DFT results

Ni7RhAs7Se8S [P1], (100) surface, slab: large | the study of adsorption in BEEF-vdW (on RPBE's structures) | BEEF-vdW ensemble uncertainty in the H adsorption energy 0.09 eV | BEEF-vdW ensemble uncertainty in the S adsorption energy 0.22 eV | BEEF-vdW error estimate for the adsorption energy of hydrogen relative to that of sulfur 0.20 eV
Cs2S6O19 [P-1] | r²SCAN+rVV10 | mass per unit volume 2.98 g/cm^3 | decomposition energy ΔE_d (compound minus competing phases) 15 meV per atom | cohesive energy per atom 4.21 eV per atom
SrBeI4 [P21/c] | r²SCAN+rVV10 | magnetic moment 0.00 μB per atom
Sr15LaAcHf15O48 [P1] | r²SCAN, from the elastic constants | polycrystalline P-wave velocity V_P 6.06 km/s | polycrystalline transverse sound velocity 3.42 km/s | Debye characteristic temperature from elastic data 471 K